{"compound": "gaseous [(LiF)2]⁺", "system": "doublet, cation of: lithium fluoride dimer", "method": "ωB97X-D3(BJ)", "r(Li-Li) [Å]": 3.147, "shortest Li–F distance [Å]": 1.845}
{"compound": "a bilayer of H-MoSTe (Te-Mo-S from the bottom) on MoSe2 in AbA AcA stacking", "system": "sites lettered from the bottom, anions in capitals, strained to a common lattice", "method": "HSE06-D3(BJ) on r2SCAN+rVV10 geometries", "remark": "not checked against measurements; sensitive to the layer spacing, which this method didn't relax", "energy difference ΔE with respect to the AbA BaB stacking order [meV per unit cell]": 149.40}
{"compound": "low-density amorphous InGaZnO4 (5.24 g/cm³)", "system": "Zn atom (bonded to 4 O; 3.36 Å from the defect) at an O vacancy holding one H (charge -1; as H on metal; the missing O was bonded to 1 In, 1 Ga and 1 Zn; nearest metals Zn at 1.5 Å, Ga at 1.9 Å, In at 2.2 Å, Zn at 2.7 Å and In at 3.1 Å)", "method": "r²SCAN", "remark": "not checked against measurements; a learned potential made the glass; metals trap two of the electrons, and in HSE06 such forms are almost never as stable as charge +1; without the cell's charged background, about 0.2 eV higher per unit of positive charge; with the core hole its sign may differ", "ΔE_B(Zn 1s, initial state) with respect to the pristine-film Zn average [eV]": 0.03, "Zn 1s binding energy shift in the initial-state approximation, relative to the same atom without the defect [eV]": -0.07}
{"compound": "clean (010) face of orthorhombic NiSi (Pnma, shortest axis b)", "system": "surface Ni atom (bonded to 4 Si, and to C of the adsorbate; level with the adsorbate-free surface's top heavy atom) beside reacted CF2 (split into CF (on Ni and Si) and F (on Si)), coverage 0.89 × 10¹⁴ cm⁻²", "method": "PBEsol ΔSCF on r2SCAN+rVV10 geometries", "remark": "its lab check passed, but had no case like this; the thin slab distorts; the surface is metastable, as it has a lower form; its calibration, in a metal, may not carry over; other products may be lower", "binding energy E_b of the nickel 2p3/2 level with respect to the Fermi energy after calibration to one experimental line [eV]": 852.98}
{"compound": "gas-phase reaction Ga(iPr)Cl2 → GaCl2 + iPr", "method": "a collision-limit estimate on PBE0-D3(BJ)", "remark": "not checked against measurements", "upper limit of log10 k∞ (k∞ in s⁻¹) at 200 °C": -9.9, "upper limit of log10 k∞ (k∞ in s⁻¹) at 300 °C": -4.8, "upper limit of log10 k∞ (k∞ in s⁻¹) at 400 °C": -1.2}
{"compound": "Ir(CO)2* → Ir(CO)* + CO* on Al/Ir-terminated IrAl(110)", "method": "harmonic transition-state theory on RPBE//rev-vdW-DF2", "remark": "an earlier saddle may be higher", "log10 of the forward rate constant in s⁻¹ at 200 °C": 4.8, "log10 of the forward rate constant in s⁻¹ at 300 °C": 6.1, "log10 of the forward rate constant in s⁻¹ at 400 °C": 7.0, "300 °C reverse rate constant per site at unit coverages, log10(k/s⁻¹)": 6.5}
{"compound": "interstitial F in a stack of orthorhombic Hf0.5Zr0.5O2 between W(001) electrodes", "system": "1.9 Å from the electrode's outer plane at interface 1, 7.5×10¹³ per cm²", "method": "GGA-PBEsol", "remark": "one site in one model; not checked against measurements", "formation energy at the Fermi energy of the electrode, using the F2 molecule as the chemical potential reference [eV]": -4.36}
{"compound": "pristine W(100)", "system": "one impact of a neutral 25 eV He atom, incident along the normal, on a line that passes 1.87 Å from W at the top and 1.94 Å from W at the top, slab at 0 K, at the moment of the greatest force on the projectile", "method": "r2SCAN molecular dynamics", "remark": "one trajectory, not a mean", "force F exerted on the projectile [eV/Å]": 91.9, "d(projectile–nearest W) [Å]": 1.02, "projectile depth coordinate measured from the host's highest atom (positive into the solid) [Å]": 0.56, "projectile kinetic energy [eV]": 1.37}
{"compound": "amorphous In-Ga-Zn-O (In:Ga:Zn = 1:3:6)", "system": "Zn atom (bonded to 4 O; to 5 O without the defect; 2.58 Å from the defect) at an O vacancy holding one H (charge -1; as H on metal; the missing O was bonded to 2 Ga and 2 Zn; nearest metals Ga at 1.3 Å, Zn at 1.8 Å, Zn at 2.0 Å, Zn at 3.1 Å and Ga at 3.6 Å)", "method": "LAK on r2SCAN geometries", "remark": "such values missed their lab check; a learned potential made the glass; metals trap two of the electrons, and in HSE06 such forms are almost never as stable as charge +1; includes a lasting rearrangement of the glass", "⁶⁷Zn quadrupolar coupling constant C_Q [MHz]": 30.2}
{"compound": "the product complex of the gas-phase abstraction InF3 + SiCl3 → InF2 + SiCl3F", "system": "doublet", "method": "PBE0-D3(BJ)//ωB97X-D3(BJ)", "remark": "not checked against measurements", "enthalpy change from the free reactants at 298 K [kJ/mol]": -232.1}
{"compound": "gas-phase dissociative ionization e⁻ + AsEt → As + C2H5⁺ + 2 e⁻", "method": "CCSD(T)//ωB97X-D3(BJ)", "remark": "not checked against measurements", "thermochemical threshold at 0 K [eV]": 10.23}
{"compound": "an isolated pair of neutral Ca and Ag atoms", "system": "lowest electronic state found, spin-unrestricted", "method": "scalar-relativistic CCSD(T)", "remark": "unlike r2SCAN's", "net number of unpaired spins at a separation of 0.6 Å": 1}
{"compound": "Pt(111) with adsorbed O2", "method": "r2SCAN+rVV10//rev-vdW-DF2", "remark": "the same calculation in rev-vdW-DF2 missed its lab check on binding energies", "Gibbs adsorption energy within the harmonic approximation at 200 °C and 10 Pa [eV]": 0.30, "Gibbs adsorption energy within the harmonic approximation at 300 °C and 10 Pa [eV]": 0.55, "Gibbs adsorption energy within the harmonic approximation at 400 °C and 10 Pa [eV]": 0.80}
{"compound": "splitting of adsorbed HI into hydrogen and iodine adatoms on the nickel-terminated (100) face of delta-phase Ni2Si (axes chosen so that b < a < c)", "method": "optB88-vdW//rev-vdW-DF2", "remark": "the same calculation in rev-vdW-DF2 missed its lab check; the saddle is mainly another motion than the bond's breaking", "E_TS − E_IS, with the adsorbed reactant as initial state [eV]": 0.04, "energy of the activated complex relative to the reactant in the gas phase [eV]": -0.73}
{"compound": "fourth transition state in the aqueous cleavage of the Si-O bond of SiF3-OSi(OH)3 (a cluster model of SiO2) by water (helped by HF)", "system": "3 further explicit waters, etchant at 1 mol/L, associative path; at this point: Si-O breaks", "method": "B3LYP-D4/C-PCM", "Si–O_LG distance (LG: leaving group) [Å]": 2.195, "imaginary-mode frequency ν_i (magnitude) [cm⁻¹]": 116}
{"compound": "reaction Ru(Cp)* → Ru(cyclo[CCHCHCHCH])* + H* on Al-terminated RuAl(100)", "method": "r2SCAN+rVV10//rev-vdW-DF2", "remark": "this method puts whole depositions too far uphill", "Δ_rE for separately adsorbed species [eV]": 1.17}